First-principles data

r2SCAN+rVV10 predicts that a P atom (bonded to 3 Cl, and to Co of the surface) of intact adsorbed PCl3 on adsorbate-free (111) surface of CoSi2 with Si/Co/Si as its top three atomic layers (coverage 0.91 per nm²) (remark: at best metastable, as a reacted form is lower) has a smallest bonded P–Cl distance of 2.05 Å, a maximum P–Cl bond length of 2.06 Å, a P–Co bond length to the surface of 2.09 Å and a vertical distance above the highest heavy atom of the adsorbate-free surface of 1.9 Å.